Calculated properties

formula  space group  system  functional  remark  result
splitting of surface-bound SiH₄ into adsorbed SiH₃ and one hydrogen adatom on the silicon-terminated (101̄2) face of TaSi₂ precovered with 6.5 iodine atoms per square nanometer  -  surface cell area 1.53 nm²  rev-vdW-DF2  not checked against measurements; the surface itself rearranges; an adsorbed state may be short-lived; the layer rearranges into a higher form than its reference, and a lower one may exist; the search may have missed a lower arrangement of the layer  ΔE_rxn (species adsorbed separately) 0.69 eV
β-Ga₂O₃  -  Va_O-C_O pair, charge -1, spin 1/2, on the O site with 3 Ga at a mean 1.91 Å and the O site with 4 Ga at a mean 2.01 Å, about Cs symmetry, nucleus: O with 3 Ga at 1.84 to 1.94 Å, 3.27 Å from the atom with the most spin, mean of 2 alike  PBEsol on HSE06 geometries  this charge is never the stable one  ¹⁷O Fermi contact term -13.0 MHz; axial component of the ¹⁷O hyperfine tensor, (A∥ − A_iso)/2 -2.06 MHz; e²qQ/h for ¹⁷O 4.89 MHz; Voronoi atomic spin population ρ 0.024 electrons
CH₃CH(CH₃)OH* → CH₃CH(CH₃)O* + H* on Mo(110) precovered with 5.3 I/nm²  -  surface cell area 1.12 nm²  rev-vdW-DF2  this method missed its lab check on clean surfaces' barriers; any barrier to entering the layer is left out  transition-state energy referenced to the vapour-phase reactant -0.26 eV
ordered Ga₀.₇₅Al₀.₂₅P  No. 215  Nᵢ, chemically ordered alloy, growth conditions giving the lowest formation energy, Δμ(N) = -1.76 eV with respect to elemental N  r²SCAN with HSE06 band edges  a lower state may be missing; not checked against measurements  formation energy at the VBM for charge state +2 3.48 eV; formation energy at the VBM for charge state +1 3.52 eV; formation energy at the VBM for charge state 0 3.83 eV; formation energy at the VBM for charge state -1 5.11 eV; defect formation enthalpy with the Fermi energy at midgap 3.83 eV
amorphous indium gallium oxide with an atomic In:Ga ratio of 3:1  -  O atom (bonded to 2 In and 1 Ga; 2.99 Å from the defect) at an O vacancy holding one H (charge +1; as H on metal; the missing O was bonded to 3 In; nearest metals In at 2.2 Å, In at 2.5 Å, In at 2.6 Å, In at 2.8 Å and Ga at 3.0 Å)  HSE06 on r²SCAN geometries  such values missed their lab check; a learned potential made the glass  ¹⁷O quadrupolar coupling constant C_Q 4.90 MHz
amorphous In-Ga oxide (In:Ga = 1:2)  -  Ga atom (bonded to 5 O at 1.86 to 2.05 Å), defect-free, quenched sample 5  HSE06 on r²SCAN geometries  such values missed their lab check; a learned potential made the glass  nuclear quadrupole coupling constant C_Q of ⁷¹Ga -20.6 MHz
ferroelectric o-phase (Pca21) ZrO₂ (001) layer between two grounded Ti-terminated TiN (111) contacts  -  8 cation planes thick, rock-salt TiN strained to fit the film, abrupt single-domain model, polarization counted from cubic fluorite, with 1 O removed for each outermost cation at its top interface, polarized away from the top interface  r²SCAN+rVV10  not checked against measurements; a band edge is near the Fermi level in r2SCAN+rVV10, so carriers may spill into the film  polarization along the film normal for the mid-film structure at zero electric field, with respect to cubic fluorite 42.0 μC cm⁻²; displacement field D in the middle of the film 39.7 μC cm⁻²
O-covered Ir(111) (0.25 ML, fcc sites, 2×2)  -  Ti atom (in Br3Ti; bonded to 3 Br, and to 2 O of the surface) of reacted TiBr4 (split into Br3Ti (on Ir and O) and Br (on Ir)), θ = 0.98 nm⁻²  r²SCAN+rVV10  other products may be lower  shortest Ti–Br bond length 2.38 angstrom; largest bonded Ti–Br distance 2.77 angstrom; distance from Ti to the nearest surface O atom 1.76 angstrom; length of the longest bond from titanium to surface oxygen 2.00 angstrom; height above the topmost non-hydrogen atom of the adsorbate-free surface 1.3 angstrom